r²SCAN+rVV10 run on freestanding HfO2 membrane with (100) faces and 6 cation layers, derived from the monoclinic P21/c polymorph, 1 substitutional (NH)_O per 27 Å² of each surface (remark: not checked against measurements) finished: E_surf (mean of both faces, relative to the crystal and free NH3 and H2O at 0 K) = 2.86 J/m², energy measured from bulk monoclinic (P21/c) and reservoirs of free NH3 and H2O at 0 K = 808.4 meV per cation, surface functionalization energy per O replaced by NH (from the bare film, reactant NH3, byproduct H2O, negative if downhill) = 1.112 eV
r²SCAN on r²SCAN+rVV10 geometries run on freestanding Hf0.5Zr0.5O2 membrane with (001) faces and 6 cation layers, derived from the monoclinic P21/c polymorph, Hf and Zr ordered on alternate planes, 2 peroxide-forming O added to each side of the 27 Å² slab cell (remark: not checked against measurements) finished: E_surf (mean of both faces, relative to the crystal and free O2 at 0 K) = 2.06 J/m², relative energy ΔE taking the bulk m-phase (P21/c) and isolated O2 at 0 K as zero = 571.6 meV per cation, energy of the parent bulk crystal relative to the bulk monoclinic (P21/c) phase = 0.3 meV per cation, ΔE_rxn for bare film + O2 → surface peroxide, per O added (negative if exothermic) = 0.328 eV, unsigned vacuum potential jump ΔV_vac between opposite faces = 0.03 eV